Simulation summary

r2SCAN+rVV10 run on Mo(110) (clean surface), diethylzinc adsorbed on a full inhibitor layer of (dimethylamino)trimethylsilane (bound by SiMe3(NMe2) → SiC5H14N* + ½ H2; 2.0 per nm²), less one molecule per cell,, 1.54 nm² supercell finished: shortest distance from the molecule's Zn to the surface's Mo = 2.57 Å, height of the precursor's Zn above the undisturbed layer's top heavy atom = -2.7 Å, net Bader charge of the adsorbed molecule = -0.51 e